Relaxed structures from a DFT study of Be on Ga's site at the perfect basal screw dislocation in GaN (P63mc)

They can include metastable forms and reference structures, such as a clean host or a free molecule. Learned potentials proposed many of the starting structures, and made any amorphous part.

The defect in the dipole's cell (BeGa287N288, charge -1), relaxed in r2SCAN:
576
Lattice="16.6421 -15.5336 1.5917 16.5744 15.5336 -1.592 0 0 12.7345" pbc="T T T"
N 23.26 7.446 -0.687
Ga 10.38 8.084 -0.627
N 12.208 7.452 -0.475
Ga 21.414 8.092 -0.516
N 21.435 10.046 -0.495
Ga 12.217 10.66 -0.487
N 21.424 4.88 -0.407
Ga 12.229 5.509 -0.417
N 17.622 7.502 -0.408
Be 15.9 8.102 -0.4
N 15.9 9.928 -0.4
Ga 17.694 10.632 -0.396
N 15.904 4.848 -0.315
Ga 17.705 5.569 -0.326
N 17.729 12.611 -0.321
Ga 15.895 13.249 -0.296
N 12.209 2.267 -0.183
Ga 21.396 2.932 -0.246
N 17.722 2.27 -0.136
Ga 15.891 2.924 -0.145
N 15.928 -0.321 0.138
Ga 17.755 0.332 0.113
N 21.443 -0.318 0.203
Ga 12.244 0.325 0.182
N 3.861 2.272 0.208
Ga 29.742 2.906 0.196
N 17.768 -2.905 0.325
Ga 15.929 -2.267 0.3
Ga 23.249 0.352 0.275
N 12.246 -2.919 0.39
Ga 21.461 -2.269 0.419
N 10.433 -0.322 0.379
N 25.998 2.248 0.35
Ga 10.414 -2.266 0.533
N 23.297 -2.893 0.629
Ga 7.614 2.904 0.563
N 7.616 4.854 0.611
Ga 26.047 5.489 0.628
N 10.404 -5.5 0.653
Ga 23.311 -4.848 0.656
N 27.011 -5.497 0.94
Ga 6.695 -4.849 0.938
N 9.435 7.445 0.95
Ga 24.193 8.086 0.882
N 6.692 -2.893 0.965
Ga 24.213 2.905 1.031
N 24.217 4.854 0.981
Ga 9.451 5.494 0.963
Ga 27.024 -2.273 1.062
N 15.035 7.493 1.096
N 20.476 7.467 1.084
Ga 13.196 8.083 1.098
Ga 18.605 8.092 1.143
N 13.138 10.035 1.109
Ga 20.491 10.674 1.111
N 28.852 -2.921 1.205
Ga 4.852 -2.275 1.175
N 27.036 -0.326 1.217
N 9.396 2.249 1.244
N 13.159 4.869 1.195
Ga 20.483 5.522 1.182
Ga 14.998 5.562 1.236
N 18.662 10.046 1.187
Ga 14.998 10.627 1.156
Ga 6.645 0.349 1.318
N 18.652 4.882 1.264
N 14.977 12.604 1.275
Ga 18.652 13.252 1.272
N 4.84 -0.321 1.391
Ga 28.85 0.308 1.414
N 20.463 2.278 1.385
Ga 13.146 2.928 1.397
Ga 18.638 2.936 1.428
N 32.536 -0.325 1.458
Ga 1.147 0.319 1.482
N 14.969 2.266 1.462
N 15.001 -13.268 1.725
N 18.684 -0.316 1.731
Ga 15.001 0.326 1.712
Ga 20.505 0.345 1.745
Ga 18.68 -12.617 1.753
N 13.176 -0.324 1.789
N 28.811 2.258 1.778
Ga 4.796 2.923 1.84
N 18.699 -10.664 1.912
Ga 15.015 -10.035 1.921
N 15.009 -2.911 1.908
Ga 18.691 -2.264 1.909
Ga 26.984 2.904 1.944
N 13.179 -10.678 1.987
Ga 20.537 -10.023 1.999
N 15.008 -8.083 1.993
Ga 18.696 -7.44 2.009
N 18.698 -5.49 2
Ga 15.009 -4.859 1.994
N 20.529 -2.902 2.012
Ga 13.171 -2.271 1.955
N 24.293 -0.312 2.02
Ga 9.448 0.322 1.961
N 6.592 2.243 2.025
N 20.535 -8.074 2.095
Ga 13.167 -7.449 2.061
N 13.171 -5.501 2.076
Ga 20.539 -4.854 2.072
N 9.46 -8.091 2.233
N 9.465 -2.906 2.166
Ga 24.249 -2.257 2.231
N 26.994 4.849 2.179
Ga 6.668 5.49 2.192
Ga 24.243 -7.448 2.301
N 24.242 -5.493 2.269
Ga 9.47 -4.857 2.258
N 7.634 -5.492 2.507
Ga 26.085 -4.858 2.519
Ga 7.64 -2.256 2.546
N 23.258 7.446 2.494
Ga 10.387 8.084 2.549
N 26.07 -2.906 2.612
N 10.395 4.854 2.595
Ga 23.262 5.493 2.582
N 12.227 7.456 2.694
Ga 15.892 8.087 2.727
Ga 21.411 8.093 2.659
N 21.433 10.046 2.687
Ga 12.22 10.662 2.69
N 3.922 -2.903 2.766
Ga 29.787 -2.289 2.821
N 7.689 -0.312 2.757
Ga 26.052 0.316 2.817
N 23.193 2.244 2.751
Ga 10.385 2.913 2.832
N 21.422 4.88 2.773
Ga 12.233 5.51 2.759
N 17.738 7.46 2.777
N 15.901 10.041 2.783
Ga 17.735 10.672 2.783
Ga 21.396 2.931 2.935
N 15.9 4.874 2.86
Ga 17.735 5.518 2.855
N 17.736 12.628 2.863
Ga 15.893 13.25 2.88
N 2.078 -0.323 3.047
N 29.784 -0.331 2.99
Ga 3.9 0.334 3.031
N 12.209 2.265 2.998
N 17.721 2.279 3.046
Ga 15.89 2.931 3.032
Ga 31.608 0.313 3.066
N 17.757 -13.263 3.322
Ga 15.926 -12.625 3.332
N 15.928 -0.318 3.322
Ga 17.754 0.335 3.295
N 21.443 -0.318 3.386
Ga 12.243 0.323 3.364
N 3.861 2.272 3.392
Ga 29.742 2.907 3.379
N 15.938 -10.672 3.499
Ga 17.774 -10.029 3.51
N 17.768 -2.904 3.509
Ga 15.929 -2.266 3.484
Ga 23.25 0.352 3.458
N 25.997 2.248 3.534
N 21.466 -10.658 3.592
Ga 12.251 -10.037 3.602
N 17.772 -8.078 3.594
Ga 15.931 -7.444 3.585
N 15.934 -5.494 3.588
Ga 17.773 -4.854 3.583
N 12.247 -2.919 3.574
Ga 21.462 -2.269 3.603
N 10.432 -0.323 3.562
N 12.238 -8.085 3.66
Ga 21.469 -7.443 3.702
N 21.47 -5.49 3.681
Ga 12.243 -4.865 3.673
Ga 10.414 -2.267 3.716
Ga 7.615 2.905 3.746
Ga 10.395 -7.451 3.811
N 10.404 -5.5 3.837
Ga 23.311 -4.848 3.839
N 23.297 -2.893 3.813
N 7.618 4.854 3.794
Ga 26.046 5.489 3.811
N 23.305 -8.09 3.871
N 27.015 -5.497 4.123
Ga 6.695 -4.849 4.121
N 6.691 -2.893 4.148
Ga 9.453 5.494 4.146
N 9.441 7.446 4.13
Ga 24.193 8.086 4.064
Ga 27.024 -2.272 4.244
Ga 24.213 2.905 4.214
N 24.216 4.855 4.164
N 20.497 7.464 4.274
Ga 13.145 8.087 4.301
N 13.138 10.036 4.295
Ga 20.501 10.678 4.296
N 28.854 -2.92 4.388
Ga 4.852 -2.274 4.357
N 27.036 -0.325 4.4
N 9.397 2.249 4.427
N 13.149 4.863 4.381
Ga 14.986 5.514 4.44
Ga 20.494 5.517 4.369
N 14.983 7.461 4.362
Ga 18.652 8.097 4.355
N 18.664 10.048 4.371
Ga 14.979 10.668 4.369
Ga 6.646 0.35 4.501
N 18.661 4.874 4.456
N 14.974 12.622 4.463
Ga 18.656 13.263 4.46
N 4.84 -0.32 4.574
N 32.536 -0.325 4.64
Ga 28.849 0.311 4.595
N 14.97 2.274 4.644
N 20.465 2.276 4.569
Ga 13.139 2.92 4.581
Ga 18.641 2.928 4.616
Ga 1.147 0.319 4.663
N 15.001 -13.268 4.909
Ga 18.68 -12.617 4.936
N 18.683 -0.314 4.914
Ga 15.001 0.329 4.895
Ga 20.507 0.343 4.929
N 13.177 -0.322 4.972
N 28.81 2.26 4.961
Ga 4.797 2.925 5.023
N 18.699 -10.664 5.096
Ga 15.015 -10.035 5.105
N 15.009 -2.91 5.091
Ga 13.171 -2.269 5.139
Ga 18.691 -2.263 5.092
Ga 9.448 0.322 5.145
Ga 26.983 2.905 5.127
N 13.179 -10.677 5.17
Ga 20.537 -10.023 5.182
N 15.008 -8.083 5.177
Ga 13.166 -7.449 5.244
Ga 18.696 -7.44 5.192
N 18.698 -5.489 5.183
Ga 15.009 -4.858 5.178
N 20.529 -2.901 5.195
N 24.293 -0.312 5.204
N 6.593 2.243 5.208
N 20.536 -8.073 5.279
N 13.171 -5.5 5.259
Ga 20.539 -4.854 5.256
N 9.464 -2.906 5.35
N 9.46 -8.091 5.416
Ga 9.47 -4.857 5.441
Ga 24.249 -2.257 5.415
N 26.993 4.85 5.363
Ga 6.669 5.49 5.376
Ga 24.246 -7.448 5.483
N 24.244 -5.493 5.453
N 7.633 -5.492 5.691
Ga 26.086 -4.859 5.701
Ga 7.64 -2.256 5.729
N 23.265 7.445 5.68
Ga 10.375 8.084 5.74
N 26.071 -2.906 5.795
N 10.392 4.853 5.781
Ga 23.266 5.492 5.768
N 7.689 -0.312 5.941
N 23.194 2.244 5.936
N 12.214 7.454 5.892
Ga 21.424 8.093 5.851
N 21.436 10.047 5.872
Ga 12.215 10.665 5.881
N 3.923 -2.901 5.95
Ga 29.78 -2.278 6.005
Ga 26.053 0.317 6.001
Ga 10.383 2.912 6.017
N 21.426 4.879 5.96
Ga 12.228 5.505 5.95
Ga 17.737 5.515 6.043
N 17.738 7.462 5.96
Ga 15.896 8.092 5.968
N 15.899 10.043 5.966
Ga 17.736 10.677 5.971
N 17.735 12.631 6.046
Ga 21.397 2.93 6.121
N 15.902 4.871 6.054
Ga 15.894 13.259 6.07
N 2.078 -0.317 6.231
N 29.783 -0.325 6.174
Ga 3.902 0.336 6.215
Ga 31.609 0.314 6.249
N 12.207 2.265 6.184
N 17.722 2.277 6.232
Ga 15.891 2.925 6.222
N 17.757 -13.263 6.505
Ga 15.926 -12.624 6.515
N 15.927 -0.316 6.505
Ga 12.243 0.322 6.55
Ga 17.755 0.334 6.48
N 21.444 -0.318 6.571
Ga 23.25 0.352 6.642
N 3.862 2.274 6.575
Ga 29.742 2.908 6.562
N 15.938 -10.672 6.683
Ga 17.774 -10.028 6.693
N 17.768 -2.903 6.692
Ga 15.929 -2.264 6.667
N 10.432 -0.323 6.746
N 25.998 2.248 6.717
N 21.467 -10.657 6.775
Ga 12.25 -10.036 6.786
N 12.237 -8.085 6.843
N 17.772 -8.077 6.777
Ga 15.931 -7.444 6.768
N 15.934 -5.494 6.771
Ga 17.772 -4.853 6.766
N 12.247 -2.918 6.758
Ga 21.462 -2.269 6.787
Ga 21.471 -7.442 6.885
N 21.47 -5.489 6.864
Ga 12.243 -4.865 6.857
Ga 10.413 -2.267 6.9
Ga 7.614 2.905 6.93
Ga 10.394 -7.451 6.995
N 10.403 -5.499 7.02
Ga 23.312 -4.849 7.023
N 23.298 -2.893 6.996
N 7.617 4.854 6.979
Ga 26.047 5.49 6.996
N 23.308 -8.089 7.054
N 27.013 -5.498 7.308
Ga 6.698 -4.849 7.305
N 6.692 -2.892 7.332
N 24.217 4.855 7.35
Ga 9.452 5.494 7.333
N 9.438 7.446 7.321
Ga 24.195 8.086 7.252
Ga 27.022 -2.272 7.429
Ga 24.213 2.905 7.399
Ga 4.853 -2.272 7.542
N 20.497 7.464 7.458
Ga 13.145 8.086 7.5
N 13.138 10.036 7.478
Ga 20.501 10.678 7.482
N 28.853 -2.919 7.571
N 27.036 -0.325 7.584
N 9.396 2.25 7.612
N 13.149 4.864 7.567
N 18.661 4.875 7.642
Ga 14.986 5.515 7.64
Ga 20.494 5.518 7.555
N 14.983 7.461 7.574
Ga 18.652 8.097 7.551
N 18.664 10.048 7.553
Ga 14.979 10.667 7.567
N 14.974 12.623 7.646
Ga 18.656 13.263 7.647
Ga 6.646 0.35 7.685
N 4.84 -0.319 7.758
N 32.536 -0.32 7.824
Ga 1.148 0.323 7.849
Ga 28.849 0.313 7.781
N 14.971 2.276 7.832
N 20.465 2.277 7.754
Ga 13.139 2.921 7.768
Ga 18.64 2.928 7.803
N 15.001 -13.267 8.092
Ga 18.68 -12.616 8.119
N 18.683 -0.313 8.099
Ga 15.002 0.33 8.081
Ga 20.507 0.343 8.113
N 28.81 2.261 8.145
N 13.177 -0.321 8.157
Ga 4.796 2.925 8.207
N 18.699 -10.664 8.279
Ga 15.015 -10.034 8.288
N 15.008 -2.91 8.275
Ga 13.171 -2.269 8.323
Ga 18.691 -2.263 8.276
Ga 9.448 0.322 8.329
Ga 26.983 2.905 8.311
N 13.179 -10.677 8.354
Ga 20.537 -10.023 8.365
N 15.008 -8.083 8.36
Ga 13.166 -7.449 8.428
Ga 18.697 -7.44 8.375
N 13.171 -5.5 8.443
N 18.698 -5.489 8.366
Ga 15.009 -4.858 8.361
Ga 20.539 -4.854 8.439
N 20.529 -2.901 8.379
N 24.293 -0.312 8.388
N 6.592 2.243 8.392
N 20.536 -8.073 8.461
N 9.464 -2.906 8.534
N 26.994 4.85 8.547
N 9.461 -8.091 8.602
N 24.243 -5.493 8.637
Ga 9.47 -4.856 8.626
Ga 24.249 -2.257 8.599
Ga 6.668 5.49 8.56
Ga 24.244 -7.448 8.67
N 7.634 -5.492 8.876
Ga 26.085 -4.859 8.888
Ga 7.64 -2.256 8.914
N 23.26 7.446 8.866
Ga 10.384 8.083 8.931
N 26.07 -2.906 8.979
N 10.395 4.854 8.965
Ga 23.263 5.493 8.953
Ga 21.413 8.093 9.043
N 3.923 -2.901 9.134
N 7.689 -0.312 9.125
N 23.193 2.244 9.12
N 21.424 4.881 9.147
Ga 12.233 5.51 9.142
N 12.223 7.456 9.089
N 17.738 7.461 9.142
N 15.901 10.042 9.15
N 21.434 10.046 9.057
Ga 12.22 10.661 9.071
Ga 29.78 -2.279 9.191
Ga 26.052 0.317 9.185
Ga 10.384 2.913 9.202
N 15.9 4.878 9.248
Ga 17.735 5.519 9.23
Ga 15.892 8.088 9.209
Ga 17.735 10.672 9.159
N 17.736 12.628 9.228
Ga 21.396 2.932 9.307
Ga 15.892 13.247 9.262
N 2.078 -0.317 9.415
N 29.783 -0.326 9.357
Ga 3.902 0.336 9.399
Ga 31.609 0.313 9.436
N 12.208 2.267 9.37
N 17.72 2.281 9.418
Ga 15.888 2.934 9.413
N 17.758 -13.261 9.689
Ga 15.925 -12.624 9.699
N 15.929 -0.318 9.688
Ga 12.244 0.325 9.735
Ga 17.754 0.338 9.665
Ga 29.743 2.907 9.747
N 21.443 -0.318 9.755
Ga 23.25 0.352 9.826
N 3.862 2.274 9.759
N 15.938 -10.672 9.866
Ga 17.775 -10.029 9.877
Ga 17.773 -4.854 9.95
N 12.247 -2.919 9.941
N 17.768 -2.904 9.875
Ga 15.93 -2.265 9.851
N 10.433 -0.322 9.929
N 25.998 2.248 9.901
N 21.466 -10.657 9.959
Ga 12.251 -10.037 9.97
N 12.238 -8.086 10.027
N 17.772 -8.078 9.96
Ga 15.931 -7.445 9.952
N 15.934 -5.495 9.954
N 21.47 -5.49 10.048
Ga 12.243 -4.865 10.04
Ga 21.461 -2.269 9.971
Ga 21.469 -7.443 10.068
Ga 10.414 -2.266 10.084
Ga 7.614 2.904 10.114
N 23.305 -8.09 10.238
Ga 10.396 -7.451 10.179
N 10.404 -5.499 10.204
Ga 23.311 -4.848 10.206
N 23.297 -2.893 10.18
N 7.616 4.854 10.162
Ga 26.047 5.49 10.18
Ga 24.194 8.086 10.435
N 27.015 -5.498 10.492
Ga 6.696 -4.849 10.49
N 6.691 -2.893 10.516
N 24.218 4.854 10.533
Ga 9.451 5.493 10.516
N 9.434 7.445 10.502
Ga 27.024 -2.273 10.613
Ga 24.213 2.905 10.583
N 20.477 7.468 10.647
Ga 4.852 -2.274 10.728
Ga 20.485 5.523 10.741
Ga 13.192 8.082 10.702
N 13.139 10.035 10.663
N 18.662 10.046 10.738
Ga 20.492 10.673 10.667
N 28.854 -2.92 10.756
N 27.036 -0.326 10.768
N 9.396 2.249 10.795
N 13.161 4.871 10.752
N 18.654 4.884 10.833
Ga 15 5.567 10.842
N 15.03 7.5 10.839
Ga 18.606 8.091 10.764
Ga 14.998 10.625 10.78
N 14.977 12.603 10.836
Ga 18.652 13.25 10.835
N 4.839 -0.32 10.942
Ga 6.646 0.349 10.869
N 20.462 2.279 10.937
N 32.535 -0.327 11.01
Ga 1.147 0.317 11.035
Ga 28.85 0.309 10.966
N 14.969 2.266 11.013
Ga 13.146 2.929 10.951
Ga 18.637 2.939 10.991
N 15.002 -13.268 11.276
Ga 18.68 -12.617 11.304
N 13.176 -0.324 11.341
N 18.684 -0.317 11.281
Ga 15.001 0.326 11.263
Ga 20.505 0.346 11.296
N 28.811 2.258 11.329
Ga 4.796 2.924 11.391
N 13.18 -10.677 11.538
N 18.699 -10.664 11.463
Ga 15.015 -10.035 11.472
Ga 20.536 -10.023 11.55
N 15.008 -8.083 11.544
Ga 15.009 -4.859 11.545
N 15.008 -2.911 11.458
Ga 13.171 -2.27 11.506
Ga 18.691 -2.264 11.459
Ga 9.448 0.322 11.513
Ga 26.984 2.905 11.495
N 20.535 -8.074 11.646
Ga 13.167 -7.449 11.612
Ga 18.696 -7.44 11.559
N 13.171 -5.501 11.626
N 18.698 -5.49 11.55
Ga 20.539 -4.854 11.623
N 20.529 -2.902 11.563
N 24.293 -0.312 11.571
N 6.592 2.242 11.575
N 9.465 -2.906 11.717
N 26.994 4.849 11.73
Ga 6.667 5.489 11.743
N 9.461 -8.091 11.785
N 24.242 -5.492 11.82
Ga 9.47 -4.856 11.809
Ga 24.249 -2.257 11.782
Ga 24.242 -7.448 11.852
N 7.634 -5.492 12.059
Ga 26.084 -4.858 12.07
Ga 7.64 -2.257 12.097
N 10.392 4.852 12.147
Ga 23.263 5.493 12.135
N 26.069 -2.906 12.162
N 3.922 -2.903 12.318
N 7.69 -0.312 12.308
N 23.193 2.244 12.303
Ga 29.787 -2.289 12.376
Ga 26.052 0.316 12.369
Ga 10.385 2.912 12.384
N 29.784 -0.332 12.541
N 2.077 -0.324 12.6
Ga 3.899 0.333 12.583
Ga 31.608 0.312 12.619
N 17.758 -13.265 12.873
Ga 15.926 -12.625 12.883
N 15.938 -10.673 13.05
N 21.465 -10.658 13.143
Ga 17.774 -10.029 13.061
N 17.772 -8.078 13.144
Ga 15.931 -7.445 13.136
N 15.934 -5.495 13.138
Ga 17.773 -4.854 13.133
Ga 12.251 -10.037 13.154
N 12.238 -8.086 13.211
N 21.47 -5.49 13.232
Ga 12.243 -4.866 13.224
Ga 21.469 -7.443 13.252
N 23.304 -8.09 13.422
Ga 10.395 -7.452 13.362
